Calculated properties

With HSE06 hybrid DFT, we obtain for La_Zr-Nb_Zr in m-zirconium dioxide (charge -1, spin 1/2, about C1 symmetry, nucleus: Nb with 7 O at 1.98 to 2.29 Å, part of the defect and with the most spin) (remark: transition-metal guests' couplings missed their lab check; much of the isotropic part may be the PAW potential's error; the PAW potential put a test molecule's isotropic part far off; the orbital term is left out, and may be large) an A_iso(⁹³Nb) of -253 MHz.
Calculations on a K_Bi center in paraguanajuatite (bismuth(III) selenide) with r2SCAN+rVV10 yield a d_min(K–Se), q = 0 of 3.10 Å, an off-center displacement of K (charge state 0) of 0.39 Å, a d_min(K–Se), q = -2 of 3.10 Å and an off-center displacement of K (charge state -2) of 0.08 Å.
Calculations on ligand release Al(CH3CH(CH2)CH3)I* → AlI* + CH3CH(CH2)CH3* on the Al-terminated D023 ZrAl3(110) slab with optB88-vdW//rev-vdW-DF2 (remark: this method puts whole depositions too far uphill) yield a ΔEr (each adsorbed species calculated separately) of 0.43 eV.
With rev-vdW-DF2, we obtain for CHCCHCHCCH2C adsorbed on Ir(100) a minimum bond length from adsorbed-species carbon to surface iridium of 1.92 Å and a longest carbon-carbon bond length in the adsorbate of 1.54 Å.
Calculations on aniline adsorbed on GaN(0001), with three F for every four top Ga atoms (coverage 0.95 per nm², intact) with r2SCAN+rVV10 (remark: the slab has an unscreened polarization field; a bond of the surface opens) yield a surface distortion energy of 2.59 eV, an energy cost of distorting the adsorbate from its free geometry to its adsorbed geometry of 0.25 eV, an adsorbate-slab interaction energy, excluding deformation energies of -6.09 eV and a nonlocal dispersion component of E_ads of -0.59 eV.
With ωB97X-D3(BJ), we obtain for the reactant complex of the gas-phase abstraction Al(CH3)3 + NH2 → Al(CH2)(CH3)2 + NH3 (doublet) a relative entropy at 298 K and 1 bar (vs. separated reactants) of -125.6 J/(mol K), a length of the additional Al-N bond between the two reactants of 1.79 Å, a Mayer bond order of the additional Al–N bond between the two reactants of 1.15, an overall charge on the first reactant's atoms by Hirshfeld (stockholder) partitioning of 0.21 e and a net spin population on the first reactant fragment of 0.93.
With optB88-vdW//rev-vdW-DF2, we obtain for CH3O adsorbed on Rh(111) precovered with 11.9 O per nm² (1.01 nm² cell) (remark: the same calculation in rev-vdW-DF2 missed its lab check on clean surfaces) a formation energy referenced to gas-phase CH4, H2O and H2 of 1.54 eV and a shift in adsorption energy vs. the clean surface (positive if weaker) of 0.78 eV.
With r2SCAN with semicore states, we obtain for an In atom (bonded to 5 O at 2.07 to 2.33 Å) in amorphous In-Ga-Zn-O (In:Ga:Zn = 4:1:1) (quenched structure 7, no defects) (remark: such values missed their lab check, which had only other elements; a learned potential made the glass) a ¹¹⁵In NMR quadrupolar coupling parameter C_Q of 91 MHz.
With HSE06 hybrid DFT, we obtain for Cl_O-Ge_Al in sapphire (aluminum oxide) (charge -1, spin 1/2, about C1 symmetry, nucleus: O with 3 Al at 1.78 to 1.88 Å, 2.84 Å from the atom with the most spin) an isotropic part of the ¹⁷O hyperfine tensor of -22.4 MHz, an anisotropic part b of the ¹⁷O hyperfine interaction (A∥ = a_iso + 2b) of -3.86 MHz, an eQV_zz/h at the ¹⁷O nucleus of 3.49 MHz, an electric field gradient asymmetry parameter of 0.40, a Voronoi spin population of the atom of 0.040 electrons and a s-orbital spin population in the atom's PAW sphere of 0.002 electrons.
Calculations on near-interface O interstitial in the m-HfO2(001)/a-SiO2 stack (site in a-SiO2 at 5.5 Å from interface no. 1, bound to 1 O in the +2 state and to 2 Si in the -2 state) with HSE06 hybrid DFT (remark: one site in one model; its depth differs with its charge) yield an integrated spin density in charge state -1 of 1 Bohr magnetons, a d(O–Si), shortest bond of the O atom, q = -1 of 1.596 Å, a net atomic charge on the O atom from IAO population analysis, charge state -1 of -0.81 e and a Hirshfeld spin moment of the O atom carrying the most spin, charge state -1 of 0.70 Bohr magnetons.
Calculations on a Rh_Ga center in cubic gallium(III) arsenide (charge +2, atom: As with 1 Rh at 2.37 Å and 3 Ga at 2.52 Å, 2.4 Å from the defect) with r2SCAN ΔSCF (remark: such values missed their lab check; one k-point can split like atoms by about 0.3 eV; less sure, as charge may have moved towards the hole) yield a ΔBE(As 3d) vs. defect-free bulk of 0.63 eV and a screening contribution to the As 3d binding-energy shift with respect to the pristine crystal of -0.28 eV.
Calculations on the reaction Al-O + HBr → Al-Br + H-O of one molecule with one Al-O bond in glassy Al2SiO5 (one scissile bond of 2.09 Å picked for a low-energy TS, attacked Al centre bearing 5 O, departing O bearing 1 Si and 2 Al at 92° and 132° to the scissile bond) with transition-state theory on r2SCAN+rVV10 (remark: not checked against measurements; a learned potential made the glass; the search is unsure in glasses with a metal; no tunnelling or back reaction) yield a log10 of the rate constant in s⁻¹ from the pre-reaction complex at 400 °C of 6.9, a common logarithm of the rate per bond in s⁻¹ at sorption equilibrium with 1 bar of gas at 400 °C of 3.8, a log10 of the rate constant in s⁻¹ from the pre-reaction complex at 900 °C of 9.2 and a common logarithm of the rate per bond in s⁻¹ at sorption equilibrium with 1 bar of gas at 900 °C of 4.4.
With r2SCAN+rVV10, we obtain for a shorted FeCAP made of (001)-oriented Pca21 HfO2 and (100)-oriented, oxygen-terminated IrO2 electrodes (8 cation planes thick, rutile IrO2 strained to fit the film, abrupt single-domain model, polarization counted from cubic fluorite, polarized from bottom to top, with one O moved from the film's outermost layer into the electrode at the top interface, one per 79 Å², neutral cell) (remark: not checked against measurements; the electrode is strained by up to 5.1%; the film became distorted at an interface) a relaxed d_min(vac–O) of 2.39 Å, a relaxed d_min(vac–Ir) of 1.53 Å, a relaxed d_min(vac–Hf) of 1.52 Å, a distance from the moved O to the nearest O (after relaxation) of 1.42 Å and an optimised nearest-neighbour separation of the displaced oxygen from iridium of 1.87 Å.
With r2SCAN meta-GGA, we obtain for Zn at the Σ13 (431)[-111] STGB in fcc Cu (energetically preferred site, 0.98 nm² of boundary area per solute atom) a solute-to-nearest-Cu distance for the Zn solute of 2.52 Å, a Bader charge of the zinc solute of 0.31 e and a V_Voronoi of the Zn solute of 14.0 Å³.
With PBEsol on HSE06 geometries, we obtain for an Ir_i center in beta-silicon nitride (charge -2, spin 1/2, about C3h symmetry, nucleus: Si with 4 N at 1.78 to 1.86 Å and 1 Ir at 2.45 Å, 2.45 Å from the atom with the most spin, mean of 3 alike) (remark: this charge is never the stable one; the isotropic part lacks core polarization) an isotropic hyperfine constant a(²⁹Si) of -2.32 MHz and a ²⁹Si anisotropic hyperfine parameter b (with A∥ = a + 2b) of -3.67 MHz.
Calculations on gaseous GaMe(O2CH) (name: (formato)(methyl)gallium) with G0W0@ωB97X-D3(BJ)//ωB97X-D3(BJ) (remark: not checked against measurements) yield an electron binding energy of occupied level 7, numbered downward from the highest with degenerate levels taken together of 14.3 eV, an electron binding energy of occupied level 8, numbered downward from the highest with degenerate levels taken together of 14.4 eV, an electron binding energy of occupied level 9, numbered downward from the highest with degenerate levels taken together of 15.6 eV, an electron binding energy of occupied level 10, numbered downward from the highest with degenerate levels taken together of 16.4 eV, an electron binding energy of occupied level 11, numbered downward from the highest with degenerate levels taken together of 17.2 eV and an electron binding energy of occupied level 12, numbered downward from the highest with degenerate levels taken together of 20.7 eV.